Calculated properties

Q: What does r²SCAN give for Sc<sub>4</sub>RhIr<sub>2</sub>Ga (R-3m)?
A: The width of the energy range where the principal components of Re ε differ in sign is 0.00 eV and the ⟨ε<sub>2</sub>^inter⟩ (800–2500 nm) is 50.

Q: What does r²SCAN give for SrMgAu4Al2 (R-3m)?
A: The width of the energy range where the principal components of Re ε differ in sign is 0.00 eV and the ⟨ε<sub>2</sub>^inter⟩ (800–2500 nm) is 45.

Q: What does r²SCAN give for Y<sub>3</sub>Pd<sub>2</sub>Zn<sub>3</sub> (P-62m)?
A: The width of the energy range where the principal components of Re ε differ in sign is 0.00 eV and the ⟨ε<sub>2</sub>^inter⟩ (800–2500 nm) is 50.

Q: What does r²SCAN give for NbNi4B2 (Cmmm)?
A: The width of the energy range where the principal components of Re ε differ in sign is 0.00 eV and the ⟨ε<sub>2</sub>^inter⟩ (800–2500 nm) is 49.

Q: What does r²SCAN give for Mn2Zn (I4/mmm)?
A: The width of the energy range where the principal components of Re ε differ in sign is 0.17 eV and the ⟨ε<sub>2</sub>^inter⟩ (800–2500 nm) is 35.

Q: What does r²SCAN give for La<sub>2</sub>Au<sub>6</sub>Ga<sub>3</sub> (R-3c)?
A: The width of the energy range where the principal components of Re ε differ in sign is 0.00 eV and the ⟨ε<sub>2</sub>^inter⟩ (800–2500 nm) is 48.

Q: What does r²SCAN+rVV10 give for SrBiSb (Cmcm)?
A: The width of the energy range where the principal components of Re ε differ in sign is 0.70 eV and the ⟨ε<sub>2</sub>^inter⟩ (800–2500 nm) is 26.

Task: estimate the r²SCAN+rVV10 result for Y4Te3Se (R-3m).
Answer: width of the energy range where the principal components of Re ε differ in sign 0.14 eV and ⟨ε<sub>2</sub>^inter⟩ (800–2500 nm) 20

Q: What does r²SCAN give for W<sub>3</sub>Rh<sub>3</sub>Pt<sub>2</sub> (Pmmm)?
A: The width of the energy range where the principal components of Re ε differ in sign is 0.00 eV and the ⟨ε<sub>2</sub>^inter⟩ (800–2500 nm) is 76.

Task: estimate the r²SCAN result for EuAuIn<sub>4</sub> (Cmcm).
Answer: width of the energy range where the principal components of Re ε differ in sign 0.00 eV and ⟨ε<sub>2</sub>^inter⟩ (800–2500 nm) 56

Q: What does r²SCAN give for WFe<sub>2</sub>Pt (P4/mmm)?
A: The width of the energy range where the principal components of Re ε differ in sign is 0.00 eV and the ⟨ε<sub>2</sub>^inter⟩ (800–2500 nm) is 62.

Q: What does r²SCAN give for ScMg5Ga6 (Immm)?
A: The width of the energy range where the principal components of Re ε differ in sign is 0.00 eV and the ⟨ε<sub>2</sub>^inter⟩ (800–2500 nm) is 61.

Task: estimate the r²SCAN result for TaRu<sub>3</sub> (P6<sub>3</sub>/mmc).
Answer: width of the energy range where the principal components of Re ε differ in sign 0.00 eV and ⟨ε<sub>2</sub>^inter⟩ (800–2500 nm) 57

Task: estimate the r²SCAN result for CaAuIn (P6<sub>3</sub>/mmc).
Answer: width of the energy range where the principal components of Re ε differ in sign 0.00 eV and ⟨ε<sub>2</sub>^inter⟩ (800–2500 nm) 16

Q: What does r²SCAN give for Ni<sub>5</sub>Al<sub>2</sub> (Cccm)?
A: The width of the energy range where the principal components of Re ε differ in sign is 0.00 eV and the ⟨ε<sub>2</sub>^inter⟩ (800–2500 nm) is 52.

Task: estimate the r²SCAN result for Rh<sub>3</sub>PdSn<sub>2</sub> (Cmmm).
Answer: width of the energy range where the principal components of Re ε differ in sign 0.00 eV and ⟨ε<sub>2</sub>^inter⟩ (800–2500 nm) 37